Computed values

An atomically thin sheet of ordered GaSe0.5S0.5 (+2% biaxial strain in its plane) was studied in PBE, where its strain energy per atom equals 5.730 meV atom⁻¹ and its avg. in-plane σ_2D (tension > 0) equals 1.641 N/m. Within LDA, ordered In0.5Ga0.5P0.5As0.5 (Pmm2) (+1.5% biaxial strain in the (001) plane, other dimensions held) is found to have a strain energy per atom of 5.168 meV atom⁻¹ and an avg. in-plane stress (+ = tension) of 2.296 GPa. ordered GaTe0.5Se0.5 (P6_3mc) (+3% biaxial strain in the (0001) plane, other dimensions held) was studied in r²SCAN+rVV10, where its strain energy per atom equals 16.01 meV atom⁻¹ and its avg. in-plane stress (+ = tension) equals 2.898 GPa. Within PET-OMat-S+D3(BJ) (machine-learned potential), ordered W0.75Mo0.25SeTe (Pmm2) (-1.5% biaxial strain in the (010) plane) is found to have a strain energy per atom of 5.349 meV atom⁻¹ and an avg. in-plane stress (+ = tension) of -2.575 GPa. ordered Mg0.25Zn0.75O (Amm2) (-1.2% biaxial strain in the (010) plane) was studied in PET-MAD-S 1.6 (machine-learned potential), where its strain energy per atom equals 2.249 meV atom⁻¹ and its avg. in-plane stress (+ = tension) equals -2.539 GPa. LiAu6Cd (P4/mmm) (+4.5% shear strain between [110] and [001]) was studied in SevenNet-0 (machine-learned potential), where its strain energy per atom equals 0.620 meV atom⁻¹ and its tangential stress equals 0.283 GPa. ordered SbTe0.5Se0.5 (P3m1) (+2% biaxial strain in the (0001) plane, other dimensions held) was studied in PBE+D3(BJ), where its strain energy per atom equals 7.723 meV atom⁻¹ and its avg. in-plane stress (+ = tension) equals 2.095 GPa. Within SevenNet-0 (machine-learned potential), ZnSe (+1% biaxial strain in the (111) plane) is found to have a strain energy per atom of 1.616 meV atom⁻¹ and an avg. in-plane stress (+ = tension) of 1.082 GPa. Mg2ZnO3 (P-3m1) (-1.2% biaxial strain in the (0001) plane) was studied in PET-OMAD-S+D3(BJ) (machine-learned potential), where its strain energy per atom equals 3.377 meV atom⁻¹ and its avg. in-plane stress (+ = tension) equals -4.897 GPa. Within PBEsol+D3(BJ), KF (Fm-3m) (+2.4% biaxial strain in the (001) plane) is found to have a strain energy per atom of 5.860 meV atom⁻¹ and an avg. in-plane stress (+ = tension) of 2.089 GPa. Within MACE-MPA-0 (machine-learned potential), RhCu (Pmma) (+2.4% uniaxial strain along [010]) is found to have a strain energy per atom of 3.404 meV atom⁻¹ and a σ (uniaxial, tension positive) of 3.200 GPa. Within PBE, ordered In0.5Al0.5As0.5Sb0.5 (R3m) (-1.5% uniaxial strain along [0001], other dimensions held) is found to have a strain energy per atom of 1.989 meV atom⁻¹ and a σ (uniaxial, tension positive) of -1.439 GPa. ordered Sn0.5Ge0.25Si0.25 (C2/m) (+4.5% biaxial strain in the (100) plane, other dimensions held) was studied in PBE, where its strain energy per atom equals 40.15 meV atom⁻¹ and its avg. in-plane stress (+ = tension) equals 4.484 GPa. zinc blende CdSe (F-43m) (+0.5% uniaxial strain along [110]) was studied in bond-order (force field), where its strain energy per atom equals 0.124 meV atom⁻¹ and its σ (uniaxial, tension positive) equals 0.253 GPa. Within PET-OMAD-S (machine-learned potential), Ir2PtNiSi4 (Pm) (-1.6% biaxial strain in the (100) plane) is found to have a strain energy per atom of 7.560 meV atom⁻¹ and an avg. in-plane stress (+ = tension) of -5.561 GPa. Within PBE, ordered Mg2Ge0.5Si0.5O4 (P3m1) (+1.5% biaxial strain in the (0001) plane) is found to have a strain energy per atom of 2.855 meV atom⁻¹ and an avg. in-plane stress (+ = tension) of 3.005 GPa. An atomically thin sheet of BiGe2SbS5 (+0.75% biaxial strain in its plane) was studied in PBE, where its strain energy per atom equals 0.876 meV atom⁻¹ and its avg. in-plane σ_2D (tension > 0) equals 1.244 N/m. Within LDA, ordered In0.6Ga0.4Sb (R3m) (+0.75% biaxial strain in the (0001) plane) is found to have a strain energy per atom of 1.136 meV atom⁻¹ and an avg. in-plane stress (+ = tension) of 0.736 GPa. Fe6Co5Ni (Pmmm) (+1.6% uniaxial strain along [010], other dimensions held) was studied in MACE-MPA-0 (machine-learned potential), where its strain energy per atom equals 2.505 meV atom⁻¹ and its σ (uniaxial, tension positive) equals 4.243 GPa. Within SevenNet-0 (machine-learned potential), ordered PbS0.25Se0.75 (R-3m) (+1% uniaxial strain along [11-20]) is found to have a strain energy per atom of 0.330 meV atom⁻¹ and a σ (uniaxial, tension positive) of 0.362 GPa. SrPbRu2O6 (Amm2) (+2.4% biaxial strain in the (001) plane, other dimensions held) was studied in MACE-MPA-0 (machine-learned potential), where its strain energy per atom equals 12.61 meV atom⁻¹ and its avg. in-plane stress (+ = tension) equals 6.283 GPa. ZrO2 (P42/nmc) (+3% uniaxial strain along [110]) was studied in LDA, where its strain energy per atom equals 13.66 meV atom⁻¹ and its σ (uniaxial, tension positive) equals 13.44 GPa. Within SevenNet-l3i5 (machine-learned potential), ordered GeSe0.5Te0.5 (Cm) (+1% biaxial strain in the (010) plane) is found to have a strain energy per atom of 0.895 meV atom⁻¹ and an avg. in-plane stress (+ = tension) of 0.541 GPa. Within PBE+D3(BJ), delta-GaSe (P63mc) (+1.2% biaxial strain in the (0001) plane) is found to have a strain energy per atom of 2.373 meV atom⁻¹ and an avg. in-plane stress (+ = tension) of 1.265 GPa. Within GFN1-xTB (tight binding), ordered Ge0.9Si0.1 (R3m) (-3.6% biaxial strain in the (0001) plane) is found to have a strain energy per atom of 28.79 meV atom⁻¹ and an avg. in-plane stress (+ = tension) of -5.414 GPa. Within PET-OMAD-S (machine-learned potential), ordered Cd0.75Zn0.25Se (Pm) (+0.8% uniaxial strain along [100]) is found to have a strain energy per atom of 0.359 meV atom⁻¹ and a σ (uniaxial, tension positive) of 0.557 GPa. Within SevenNet-l3i5 (machine-learned potential), Zr6AlSb (C2/m) (-2% biaxial strain in the (001) plane) is found to have a strain energy per atom of 4.424 meV atom⁻¹ and an avg. in-plane stress (+ = tension) of -1.601 GPa. ordered Sn0.25Si0.25Ge0.5 (Cm) (+2% biaxial strain in the (001) plane) was studied in GFN1-xTB (tight binding), where its strain energy per atom equals 6.596 meV atom⁻¹ and its avg. in-plane stress (+ = tension) equals 2.073 GPa. Within SCAN, an atomically thin sheet of C (+4.8% uniaxial strain in its plane, at right angles to a shortest lattice vector) is found to have a strain energy per atom of 61.02 meV atom⁻¹ and a σ_2D (uniaxial, tensile positive) of 15.45 N/m. Within PET-MAD-S 1.6+D3(BJ) (machine-learned potential), chalcopyrite AgGaSe2 (I-42d) (+4.5% biaxial strain in the (001) plane) is found to have a strain energy per atom of 13.97 meV atom⁻¹ and an avg. in-plane stress (+ = tension) of 2.020 GPa. cristobalite-type BPO4 (-0.5% uniaxial strain along [100]) was studied in PBE+D3(BJ), where its strain energy per atom equals 0.087 meV atom⁻¹ and its σ (uniaxial, tension positive) equals -0.563 GPa. Within SevenNet-0 (machine-learned potential), ordered In0.5GaAl0.5O3 (R3) (+1% uniaxial strain along [1-100]) is found to have a strain energy per atom of 0.699 meV atom⁻¹ and a σ (uniaxial, tension positive) of 2.121 GPa.